Relaxed structures from a DFT study of these cases:
- O on C's site with added H near the interface of nitrided SiO2 on the polar faces of 4H-SiC
- O on C's site near the interface of nitrided SiO2 on the polar faces of 4H-SiC

They can include metastable forms and reference structures, such as a clean host or a free molecule. Learned potentials proposed many of the starting structures, and made any amorphous part.

A periodic cell (C82H4N13O63Si122, charge +1), relaxed in HSE06:
284
Lattice="11.0972 0 0 -0.4268 11.089 0 -0.4669 -0.38 26.8402" pbc="T T T"
C 7.994 0.707 0.558
C 2.034 2.071 0.733
C 3.29 7.301 0.718
C 0.205 7.959 0.71
C 10.133 2.948 0.822
C 6.341 6.527 0.774
N 5.012 1.388 0.95
C 1.218 5.071 0.888
N 8.379 8.797 0.915
N 5.41 9.576 0.895
N 10.549 10.98 0.924
N 7.101 3.62 0.997
N 4.199 4.296 1.001
N 9.254 5.836 1.038
N 2.455 10.259 0.97
Si 9.733 1.143 1.324
Si 5.031 7.864 1.306
Si 10.05 9.299 1.32
Si 7.109 10.017 1.273
Si 1.582 0.334 1.376
Si 6.689 1.912 1.364
Si 3.765 2.6 1.381
Si 0.769 3.343 1.441
Si 2.95 5.527 1.448
Si 8.051 7.088 1.425
Si 1.995 8.561 1.354
Si 4.145 10.768 1.382
Si 8.781 4.147 1.452
Si 5.847 4.788 1.458
Si -0.156 6.261 1.492
C 9.688 1.143 3.229
C 4.999 7.783 3.219
C 1.997 8.508 3.25
C 10.131 9.249 3.231
C 7.136 10.039 3.202
C 1.583 0.39 3.266
C 6.718 1.867 3.256
C 3.719 2.603 3.276
C 0.752 3.346 3.309
C 8.838 4.099 3.319
C 5.862 4.839 3.323
C 2.887 5.575 3.315
C -0.114 6.299 3.342
C 7.984 7.068 3.3
C 4.149 10.744 3.268
Si 6.285 0.151 3.883
Si 3.293 0.881 3.897
Si 0.304 1.617 3.89
Si 8.414 2.363 3.897
Si 5.434 3.099 3.906
Si 2.459 3.84 3.923
Si 10.553 4.572 3.934
Si 7.563 5.339 3.933
Si 4.589 6.073 3.917
Si 1.596 6.798 3.921
Si 9.695 7.549 3.918
Si 6.704 8.309 3.872
Si 3.715 9.016 3.873
Si 0.727 9.75 3.883
Si 8.844 10.497 3.856
C 6.289 0.149 5.783
C 3.298 0.886 5.791
C 0.305 1.621 5.782
C 8.421 2.362 5.791
C 5.441 3.103 5.795
C 2.454 3.847 5.809
C 10.556 4.582 5.816
C 7.564 5.335 5.814
C 4.586 6.073 5.806
C 1.595 6.802 5.813
C 9.695 7.547 5.807
C 6.701 8.292 5.783
C 3.718 9.014 5.782
C 0.734 9.747 5.782
C 8.845 10.489 5.764
Si 1.586 0.386 6.384
Si 9.697 1.12 6.39
Si 6.717 1.87 6.41
Si 3.736 2.612 6.406
Si 0.742 3.347 6.408
Si 8.841 4.096 6.407
Si 5.859 4.832 6.42
Si 2.883 5.575 6.418
Si -0.121 6.316 6.415
Si 7.986 7.059 6.42
Si 5 7.793 6.418
Si 2.015 8.525 6.418
Si 10.126 9.267 6.412
Si 7.138 10.008 6.402
Si 4.155 10.743 6.396
C 1.588 0.385 8.262
C 9.699 1.112 8.272
C 6.72 1.874 8.302
C 3.742 2.617 8.288
C 0.742 3.35 8.295
C 8.837 4.102 8.283
C 5.854 4.83 8.312
C 2.884 5.576 8.306
C -0.122 6.323 8.301
C 7.991 7.052 8.317
C 4.997 7.785 8.319
C 2.016 8.531 8.326
C 10.13 9.268 8.315
C 7.138 10.002 8.3
C 4.161 10.744 8.29
Si -0.107 -0.094 8.922
Si 7.996 0.637 8.923
Si 5.013 1.382 8.918
Si 2.043 2.094 8.871
Si 10.098 2.846 8.858
Si 7.14 3.603 8.927
Si 4.152 4.339 8.945
Si 1.171 5.105 8.893
Si 9.279 5.815 8.936
Si 6.282 6.552 8.936
Si 0.304 8.034 8.949
Si 8.42 8.779 8.933
Si 5.432 9.507 8.929
Si 2.449 10.275 8.9
Si 3.292 7.292 8.953
C 2.054 2.081 10.734
C 10.086 2.836 10.708
C -0.098 -0.094 10.834
C 7.997 0.635 10.823
C 5.012 1.383 10.815
C 7.146 3.607 10.823
C 1.17 5.107 10.76
C 9.293 5.811 10.845
C 6.283 6.547 10.832
C 8.425 8.779 10.83
C 5.424 9.49 10.832
C 2.451 10.294 10.79
C 4.148 4.342 10.858
C 3.267 7.292 10.898
C 0.309 8.033 10.897
Si 0.732 3.332 11.131
Si 9.713 1.144 11.424
Si 6.715 1.882 11.426
Si 3.717 2.602 11.443
Si 8.871 4.066 11.429
Si 7.999 7.047 11.432
Si 2.014 8.598 11.357
Si 7.131 10.001 11.439
Si 4.168 10.751 11.424
Si 1.597 0.418 11.473
Si 5.869 4.824 11.47
Si 2.833 5.531 11.512
Si -0.095 6.268 11.514
Si 4.999 7.754 11.464
Si 10.12 9.286 11.463
C 0.726 3.29 12.855
O 2.083 9.023 13.076
C 9.727 1.146 13.324
C 6.692 1.88 13.295
C 3.706 2.567 13.349
C 8.89 4.025 13.347
C 7.996 7.045 13.298
C 7.119 9.992 13.328
C 4.17 10.723 13.33
C 5.902 4.822 13.381
C 2.835 5.379 13.445
C 4.926 7.703 13.374
C 10.145 9.274 13.374
C 1.595 0.423 13.497
C -0.134 6.187 13.474
Si 6.284 0.168 13.934
Si 0.342 1.817 13.886
Si 8.405 2.336 13.915
Si 2.221 3.637 13.86
Si -0.402 4.32 13.879
Si 7.654 5.313 13.919
Si 3.732 9.028 13.864
Si 8.811 10.533 13.941
Si 3.354 0.875 13.999
Si 5.427 3.115 13.983
Si 9.686 7.536 13.973
Si 6.688 8.252 13.955
Si 0.706 9.786 14.043
Si 4.541 5.924 14.055
H 1.984 7.645 14.2
Si 1.517 6.323 14.344
C 0.729 3.262 15.172
H 6.669 8.245 15.434
O 3.385 8.806 15.418
O 7.911 5.427 15.533
O 3.655 0.943 15.615
O 8.4 2.172 15.55
O 8.553 10.719 15.567
N 6.309 0.406 15.672
N 5.368 3.099 15.739
O 4.56 5.675 15.694
N 9.493 7.708 15.677
N 0.775 9.197 15.689
N 1.612 6.458 16.072
Si 7.931 0.742 16.186
Si 2.116 8.168 16.232
Si 5.065 1.459 16.285
H 0.717 3.227 16.26
Si 8.923 6.279 16.46
Si 5.001 4.483 16.74
Si -0.587 8.674 16.679
O 10.237 5.352 16.81
Si 0.509 6.088 17.335
O 6.096 5.159 17.733
O 8.139 6.801 17.739
O 0.013 7.593 17.733
O 2.602 8.326 17.745
O 7.913 0.858 17.757
O 3.899 3.904 17.819
O 9.93 9.711 17.758
O 4.908 1.51 17.893
Si 6.821 6.352 18.55
Si 3.972 2.558 18.739
O 5.881 7.657 18.708
O 1.047 5.525 18.754
O 0.191 0.705 18.89
O 2.494 1.937 18.895
Si 7.606 0.322 19.245
O 1.945 10.361 19.188
Si 10.013 10.441 19.202
Si 2.413 8.814 19.267
O 5.962 10.337 19.264
Si 1.688 0.707 19.521
Si 5.466 8.851 19.726
O 8.514 10.646 19.679
O 3.873 8.816 19.943
O 7.408 5.832 19.951
O 1.4 7.805 20.043
O 7.455 1.654 20.134
Si 0.626 6.363 20.112
O 4.567 2.753 20.215
O 10.087 6.247 20.181
O -0.387 9.81 20.559
O 8.893 3.869 20.808
Si 8.763 5.498 20.773
O 1.502 0.797 21.137
O 6.149 8.502 21.134
Si 7.903 2.682 21.312
O 1.15 5.681 21.471
Si 5.096 2.605 21.735
O 6.522 3.367 21.829
Si 0.218 10.672 21.822
O 7.624 10.418 22.141
O 5.419 1.078 22.181
O 8.545 6.037 22.265
O 8.619 1.846 22.5
Si 6.609 9.218 22.488
O 10.53 0.107 22.728
O 3.978 3.146 22.752
O 1.233 9.907 22.827
Si 8.971 0.341 22.989
Si 1.275 5.788 23.067
O 5.351 9.828 23.286
O 7.349 8.14 23.385
Si 7.715 6.59 23.509
O 2.336 6.923 23.492
Si 5.282 0.242 23.56
O 1.822 4.374 23.584
O 6.378 5.703 23.701
O -0.111 6.137 23.796
O 3.72 0.204 23.885
Si 3.184 3.668 24.049
Si 2.022 10.361 24.175
O 8.62 0.02 24.554
O 4.58 7.328 24.721
O 6.14 0.879 24.799
O 4.187 4.687 24.8
O 8.615 6.558 24.832
Si 2.986 7.537 24.823
Si 5.279 5.87 24.857
O 2.549 9.065 24.956
O 1.502 0.147 25.14
O 2.662 2.531 25.076
Si 10.096 6.065 25.14
O -0.041 2.192 25.235
O 8.283 2.363 25.368
Si 7.609 0.867 25.515
O 9.955 4.485 25.504
Si 1.431 1.667 25.694
Si 9.737 2.921 25.844
O 6.105 5.874 26.238
O 2.534 6.724 26.16
O -0.312 7.154 26.163
H 0.789 4.702 26.639

A periodic cell (C82H4N13O63Si122, net moment 1 μB), relaxed in HSE06:
284
Lattice="11.0972 0 0 -0.4268 11.089 0 -0.4669 -0.38 26.8402" pbc="T T T"
C 8.01 0.733 0.555
C 2.047 2.099 0.738
C 3.303 7.326 0.724
C 0.216 7.987 0.719
C 10.146 2.975 0.825
C 6.353 6.551 0.778
C 1.231 5.098 0.889
N 8.396 8.822 0.918
N 5.426 9.6 0.897
N 10.564 11.005 0.927
N 5.027 1.413 0.951
N 7.117 3.645 1
N 4.215 4.321 1.002
N 9.269 5.862 1.038
N 2.471 10.285 0.972
Si 9.749 1.168 1.33
Si 5.046 7.889 1.314
Si 10.064 9.326 1.332
Si 7.125 10.042 1.279
Si 1.597 0.36 1.384
Si 6.705 1.937 1.369
Si 3.781 2.625 1.387
Si 0.782 3.37 1.448
Si 8.066 7.113 1.429
Si 2.01 8.587 1.361
Si 4.161 10.793 1.389
Si 8.796 4.173 1.461
Si 5.863 4.812 1.465
Si 2.964 5.551 1.453
Si -0.141 6.287 1.5
C 9.706 1.168 3.231
C 5.017 7.807 3.222
C 10.148 9.274 3.236
C 7.155 10.064 3.204
C 1.601 0.414 3.27
C 6.737 1.891 3.258
C 3.737 2.626 3.277
C 0.768 3.37 3.312
C 8.856 4.124 3.323
C 5.88 4.862 3.325
C 2.905 5.598 3.316
C -0.097 6.322 3.345
C 8.002 7.091 3.3
C 2.014 8.532 3.252
C 4.167 10.768 3.27
Si 6.304 0.175 3.891
Si 3.312 0.904 3.905
Si 0.323 1.641 3.899
Si 8.433 2.388 3.905
Si 5.452 3.122 3.912
Si 2.477 3.863 3.928
Si 10.572 4.597 3.944
Si 7.581 5.364 3.942
Si 4.607 6.096 3.923
Si 1.615 6.821 3.928
Si 9.713 7.573 3.928
Si 6.724 8.332 3.878
Si 3.734 9.04 3.881
Si 0.746 9.774 3.892
Si 8.863 10.522 3.865
C 6.31 0.171 5.785
C 3.319 0.908 5.794
C 0.328 1.644 5.786
C 8.444 2.387 5.794
C 5.461 3.126 5.796
C 2.474 3.867 5.806
C 10.578 4.606 5.82
C 7.585 5.358 5.819
C 4.608 6.094 5.805
C 1.616 6.823 5.813
C 9.718 7.57 5.811
C 6.727 8.313 5.782
C 3.741 9.036 5.782
C 0.757 9.769 5.785
C 8.869 10.512 5.767
Si 1.608 0.406 6.397
Si 9.72 1.143 6.4
Si 6.739 1.894 6.416
Si 3.756 2.635 6.413
Si 0.764 3.371 6.418
Si 8.863 4.121 6.419
Si 5.879 4.855 6.43
Si 2.904 5.594 6.422
Si -0.097 6.34 6.429
Si 8.011 7.081 6.433
Si 5.026 7.815 6.42
Si 2.038 8.544 6.428
Si 10.15 9.289 6.425
Si 7.162 10.03 6.409
Si 4.175 10.764 6.406
C 1.612 0.401 8.27
C 9.723 1.135 8.276
C 6.744 1.899 8.298
C 3.763 2.641 8.287
C 0.767 3.375 8.299
C 8.863 4.129 8.29
C 5.878 4.852 8.316
C 2.908 5.592 8.296
C -0.093 6.347 8.309
C 8.022 7.073 8.325
C 5.031 7.805 8.306
C 2.045 8.542 8.323
C 10.159 9.286 8.321
C 7.165 10.023 8.297
C 4.182 10.764 8.293
Si -0.084 -0.077 8.938
Si 8.017 0.659 8.924
Si 5.035 1.407 8.916
Si 2.065 2.113 8.88
Si 10.123 2.87 8.867
Si 7.167 3.628 8.936
Si 1.2 5.132 8.909
Si 6.313 6.575 8.944
Si 3.33 7.301 8.947
Si 8.45 8.802 8.948
Si 5.458 9.524 8.93
Si 2.47 10.279 8.919
Si 4.171 4.364 8.956
Si 9.315 5.84 8.959
Si 0.338 8.055 8.978
C 2.073 2.096 10.736
C 10.111 2.863 10.71
C -0.078 -0.075 10.841
C 8.012 0.659 10.812
C 5.033 1.416 10.797
C 7.176 3.636 10.826
C 1.205 5.138 10.774
C 6.324 6.568 10.834
C 3.329 7.288 10.847
C 8.457 8.805 10.837
C 5.451 9.51 10.823
C 2.474 10.282 10.803
C 4.167 4.369 10.867
C 9.34 5.84 10.87
C 0.356 8.056 10.915
Si 0.759 3.36 11.138
Si 9.726 1.166 11.418
Si 6.735 1.909 11.422
Si 3.733 2.628 11.438
Si 8.904 4.097 11.446
Si 8.038 7.074 11.447
Si 2.087 8.562 11.407
Si 7.153 10.025 11.442
Si 4.188 10.781 11.399
Si 1.627 0.412 11.474
Si 5.891 4.849 11.471
Si 2.864 5.579 11.54
Si 5.036 7.77 11.47
Si 10.158 9.304 11.503
Si -0.039 6.309 11.57
C 0.736 3.335 12.857
O 2.303 8.652 13.055
C 9.715 1.179 13.297
C 6.704 1.917 13.288
C 3.716 2.613 13.335
C 8.032 7.07 13.307
C 7.11 10.032 13.321
C 4.18 10.771 13.267
C 1.633 0.453 13.426
C 8.92 4.072 13.365
C 5.917 4.849 13.375
C 4.998 7.735 13.392
C 10.088 9.303 13.397
C 2.849 5.49 13.51
C -0.038 6.265 13.562
Si 3.755 9.058 13.782
Si 6.273 0.197 13.906
Si 0.341 1.809 13.86
Si 8.421 2.374 13.91
Si 2.226 3.681 13.855
Si -0.358 4.366 13.912
Si 7.658 5.344 13.912
Si 3.359 0.897 13.954
Si 5.434 3.147 13.97
Si 9.718 7.559 13.995
Si 6.728 8.286 13.957
Si 8.791 10.571 13.955
Si 4.58 5.972 14.066
Si 0.285 10.222 14.368
Si 1.617 6.447 14.621
C 0.7 3.167 15.155
H 6.726 8.294 15.436
O 3.416 9.152 15.353
O 8.392 2.191 15.546
O 7.808 5.455 15.538
N 6.282 0.436 15.648
O 3.628 0.988 15.579
O 8.489 10.72 15.585
N 5.36 3.121 15.733
O 4.593 5.709 15.715
N 9.492 7.669 15.707
N 0.697 9.37 15.818
Si 2.139 8.371 15.98
N 1.547 5.544 16.148
Si 7.896 0.767 16.17
H 0.668 3.075 16.239
H 1.99 4.641 16.206
Si 5.039 1.476 16.251
Si 8.827 6.276 16.481
Si 4.99 4.488 16.741
Si -0.557 8.573 16.719
O 10.012 5.257 16.959
Si 0.411 5.79 17.362
O 0.216 7.392 17.506
O 2.619 8.216 17.533
O 7.888 0.874 17.748
O 8.032 6.862 17.73
O 3.847 3.884 17.788
O 6.049 5.131 17.798
O 4.88 1.505 17.865
O 9.903 9.407 17.932
Si 6.757 6.365 18.567
Si 3.903 2.521 18.69
O 5.798 7.65 18.726
O 2.432 1.854 18.79
O 0.894 5.324 18.84
O 0.099 0.591 18.867
Si 2.363 8.724 19.046
O 1.826 10.254 18.975
Si 7.564 0.307 19.212
O 5.896 10.349 19.217
Si 9.95 10.322 19.25
Si 1.636 0.603 19.399
Si 5.375 8.877 19.688
O 8.442 10.589 19.667
O 3.775 8.825 19.817
O 1.364 7.729 19.87
O 7.36 5.885 19.98
O 7.415 1.627 20.122
Si 0.566 6.321 20.094
O 4.453 2.699 20.194
O 10.026 6.287 20.191
O -0.445 9.745 20.626
O 8.835 3.871 20.756
Si 8.717 5.502 20.767
O 1.54 0.692 21.029
O 6.014 8.581 21.132
Si 7.846 2.686 21.27
O 1.108 5.736 21.489
Si 5.032 2.598 21.698
O 6.453 3.376 21.754
Si 0.208 10.668 21.811
O 7.626 10.421 22.137
O 5.387 1.09 22.187
O 8.539 5.972 22.289
O 8.556 1.873 22.483
Si 6.58 9.244 22.471
O 10.528 0.2 22.678
O 3.938 3.164 22.731
O 1.201 9.935 22.862
Si 8.959 0.377 22.963
Si 1.255 5.83 23.079
O 7.332 8.123 23.303
O 5.372 9.863 23.339
Si 7.706 6.585 23.501
O 2.328 6.954 23.498
Si 5.278 0.273 23.581
O 1.801 4.41 23.587
O 6.371 5.7 23.71
O -0.125 6.185 23.813
O 3.716 0.222 23.907
Si 3.164 3.694 24.037
Si 2.012 10.385 24.195
O 8.622 0.058 24.534
O 4.58 7.346 24.712
O 6.143 0.929 24.805
O 4.174 4.707 24.787
O 8.6 6.603 24.832
Si 2.987 7.561 24.829
Si 5.27 5.884 24.86
O 2.547 9.087 24.968
O 2.655 2.556 25.066
O 1.496 0.173 25.16
O -0.035 2.229 25.239
Si 10.08 6.104 25.153
O 8.293 2.394 25.369
Si 7.618 0.899 25.512
O 9.947 4.52 25.504
Si 1.432 1.697 25.705
Si 9.743 2.955 25.852
O 6.095 5.891 26.239
O 2.545 6.745 26.165
O -0.318 7.188 26.171
H 0.801 4.73 26.64

A periodic cell (C82H4N13O63Si122, net moment 1 μB), relaxed in HSE06:
284
Lattice="11.0972 0 0 -0.4268 11.089 0 -0.4669 -0.38 26.8402" pbc="T T T"
C 7.998 0.707 0.553
C 2.038 2.069 0.73
C 3.296 7.299 0.711
C 0.211 7.956 0.703
C 10.138 2.946 0.816
C 6.345 6.525 0.769
N 5.018 1.385 0.942
C 1.224 5.068 0.879
N 8.386 8.794 0.907
N 5.418 9.573 0.887
N 10.555 10.977 0.917
N 7.107 3.617 0.99
N 4.206 4.293 0.992
N 9.26 5.832 1.028
N 2.462 10.257 0.961
Si 9.739 1.14 1.321
Si 5.037 7.862 1.303
Si 2.002 8.559 1.35
Si 10.056 9.296 1.317
Si 7.116 10.014 1.269
Si 1.588 0.331 1.375
Si 6.694 1.91 1.363
Si 3.772 2.597 1.377
Si 0.774 3.341 1.438
Si 2.956 5.524 1.441
Si 8.058 7.084 1.419
Si 4.152 10.766 1.379
Si 8.787 4.144 1.45
Si 5.854 4.785 1.454
Si -0.149 6.258 1.486
C 9.696 1.14 3.222
C 5.008 7.78 3.211
C 2.005 8.505 3.241
C 10.139 9.246 3.224
C 7.145 10.036 3.194
C 1.591 0.386 3.26
C 6.726 1.864 3.251
C 3.727 2.599 3.267
C 0.758 3.342 3.301
C 8.845 4.096 3.313
C 5.87 4.835 3.315
C 2.895 5.571 3.305
C -0.107 6.295 3.333
C 7.993 7.064 3.291
C 4.157 10.741 3.26
Si 6.295 0.147 3.881
Si 3.301 0.877 3.895
Si 0.312 1.613 3.888
Si 8.422 2.36 3.897
Si 5.441 3.095 3.904
Si 2.467 3.835 3.917
Si 10.562 4.569 3.933
Si 7.571 5.336 3.932
Si 4.598 6.069 3.912
Si 1.605 6.793 3.916
Si 9.704 7.546 3.916
Si 6.715 8.306 3.867
Si 3.724 9.013 3.869
Si 0.735 9.746 3.881
Si 8.853 10.493 3.855
C 6.301 0.145 5.776
C 3.308 0.88 5.784
C 0.314 1.617 5.774
C 8.431 2.358 5.787
C 5.45 3.098 5.789
C 2.463 3.838 5.795
C 10.566 4.578 5.809
C 7.574 5.332 5.809
C 4.597 6.068 5.794
C 1.605 6.797 5.801
C 9.707 7.544 5.799
C 6.716 8.289 5.77
C 3.731 9.01 5.771
C 0.744 9.743 5.774
C 8.857 10.485 5.759
Si 1.594 0.382 6.384
Si 9.708 1.115 6.393
Si 6.727 1.866 6.411
Si 3.745 2.606 6.406
Si 0.752 3.342 6.407
Si 8.851 4.092 6.408
Si 5.868 4.829 6.419
Si 2.892 5.565 6.407
Si -0.109 6.313 6.415
Si 7.999 7.057 6.42
Si 5.017 7.79 6.407
Si 2.026 8.519 6.414
Si 10.139 9.263 6.415
Si 7.151 10.004 6.404
Si 4.167 10.738 6.394
C 1.596 0.381 8.254
C 9.711 1.107 8.271
C 6.73 1.87 8.297
C 3.752 2.611 8.283
C 0.754 3.345 8.287
C 8.848 4.098 8.278
C 5.865 4.826 8.305
C 2.895 5.562 8.28
C -0.109 6.319 8.294
C 8.008 7.051 8.311
C 5.023 7.782 8.293
C 2.034 8.521 8.309
C 10.146 9.263 8.312
C 7.153 9.998 8.296
C 4.174 10.74 8.279
Si -0.094 -0.102 8.934
Si 8.006 0.633 8.926
Si 5.021 1.377 8.921
Si 2.052 2.086 8.877
Si 10.11 2.842 8.859
Si 7.15 3.599 8.928
Si 4.16 4.334 8.944
Si 1.184 5.101 8.889
Si 9.293 5.812 8.936
Si 6.3 6.549 8.933
Si 3.322 7.273 8.919
Si 8.438 8.777 8.944
Si 5.444 9.501 8.928
Si 2.461 10.27 8.893
Si 0.323 8.029 8.959
C 2.06 2.071 10.736
C 10.097 2.834 10.704
C -0.086 -0.099 10.843
C 8.003 0.634 10.819
C 5.017 1.383 10.813
C 7.154 3.604 10.819
C 1.182 5.104 10.752
C 9.305 5.807 10.838
C 6.31 6.542 10.823
C 3.323 7.257 10.807
C 8.45 8.78 10.84
C 5.437 9.488 10.826
C 2.465 10.286 10.761
C 4.155 4.339 10.855
C 0.346 8.027 10.897
Si 0.744 3.328 11.137
Si 2.096 8.559 11.322
Si 9.72 1.142 11.429
Si 6.719 1.88 11.428
Si 3.718 2.604 11.447
Si 8.879 4.063 11.427
Si 8.02 7.048 11.438
Si 7.142 10.001 11.447
Si 4.168 10.747 11.427
Si 1.618 0.388 11.484
Si 5.877 4.825 11.467
Si 2.848 5.553 11.493
Si -0.086 6.27 11.513
Si 5.022 7.745 11.456
Si 10.159 9.279 11.504
C 0.726 3.302 12.859
O 2.397 8.775 12.907
C 9.719 1.159 13.319
C 6.686 1.888 13.296
C 8.88 4.023 13.341
C 8.011 7.046 13.304
C 7.107 10.009 13.329
C 4.173 10.738 13.33
C 3.695 2.602 13.353
C 5.897 4.83 13.378
C 2.812 5.49 13.448
C 4.996 7.708 13.372
C 10.104 9.279 13.407
C 1.622 0.431 13.471
C -0.172 6.167 13.461
Si 3.746 9.001 13.806
Si 6.267 0.175 13.931
Si 0.349 1.814 13.9
Si 8.398 2.339 13.911
Si 2.207 3.696 13.867
Si -0.413 4.322 13.871
Si 7.653 5.316 13.911
Si 3.351 0.881 13.986
Si 5.42 3.128 13.977
Si 9.69 7.545 13.985
Si 6.713 8.258 13.95
Si 8.792 10.547 13.965
Si 4.549 5.964 14.05
H 1.506 7.88 14.239
Si 1.45 6.446 14.317
Si 0.299 10.173 14.433
C 0.723 3.277 15.173
H 6.706 8.255 15.431
O 3.32 8.766 15.352
O 7.909 5.405 15.531
O 3.626 0.959 15.613
O 8.381 2.175 15.55
O 8.473 10.705 15.59
N 6.275 0.422 15.674
N 5.352 3.109 15.738
O 4.561 5.688 15.691
N 9.511 7.68 15.704
N 0.698 9.31 15.906
N 1.573 6.506 16.058
Si 7.89 0.754 16.189
Si 2.057 8.223 16.22
Si 5.036 1.471 16.276
H 0.709 3.246 16.26
Si 8.933 6.243 16.456
Si 4.983 4.492 16.731
O 10.245 5.32 16.818
Si 10.444 8.65 16.786
Si 0.508 6.085 17.329
O 6.072 5.154 17.745
O 8.152 6.753 17.744
O 2.6 8.329 17.733
O 7.885 0.877 17.766
O 3.875 3.912 17.812
O -0.029 7.554 17.812
O 4.887 1.518 17.89
O 9.736 9.604 17.875
Si 6.824 6.338 18.544
Si 3.947 2.565 18.726
O 1.061 5.508 18.747
O 5.913 7.664 18.703
O 0.21 0.625 18.827
O 2.475 1.929 18.888
O 1.98 10.348 19.233
Si 9.965 10.434 19.237
Si 7.582 0.371 19.258
Si 2.431 8.796 19.258
O 5.983 10.336 19.289
Si 1.685 0.682 19.5
Si 5.484 8.844 19.726
O 8.947 -0.281 19.774
O 3.892 8.789 19.935
O 7.399 5.826 19.957
O 7.368 1.709 20.13
Si 0.632 6.354 20.094
O 1.42 7.792 20.05
O 4.536 2.766 20.21
O 10.092 6.231 20.188
O -0.418 9.798 20.584
O 8.873 3.876 20.842
Si 8.757 5.505 20.776
O 1.456 0.809 21.113
O 6.153 8.485 21.142
Si 7.859 2.699 21.321
O 1.15 5.671 21.462
Si 5.066 2.616 21.727
Si 0.198 10.683 21.821
O 6.485 3.389 21.852
O 5.397 1.09 22.177
O 7.617 10.396 22.163
O 8.537 6.072 22.261
O 8.573 1.836 22.494
Si 6.59 9.208 22.5
O 10.519 0.128 22.736
O 3.94 3.147 22.742
O 1.225 9.927 22.822
Si 8.955 0.341 22.989
Si 1.264 5.792 23.056
O 5.325 9.834 23.274
O 7.306 8.136 23.423
Si 7.704 6.591 23.516
O 2.325 6.925 23.483
Si 5.271 0.252 23.555
O 1.801 4.382 23.599
O 6.378 5.686 23.701
O -0.123 6.146 23.783
O 3.712 0.217 23.892
Si 3.165 3.67 24.047
Si 2.017 10.367 24.172
O 8.619 0.024 24.558
O 4.576 7.321 24.698
O 6.14 0.881 24.791
O 4.179 4.683 24.793
O 8.61 6.554 24.835
Si 2.984 7.537 24.811
Si 5.273 5.863 24.85
O 2.551 9.066 24.94
O 1.496 0.143 25.144
O 2.652 2.531 25.073
Si 10.095 6.065 25.134
O -0.044 2.187 25.231
O 8.281 2.368 25.365
Si 7.606 0.871 25.515
O 9.96 4.483 25.492
Si 1.426 1.664 25.696
Si 9.737 2.921 25.841
O 6.098 5.874 26.23
O 2.539 6.727 26.151
O -0.308 7.153 26.155
H 0.794 4.697 26.63
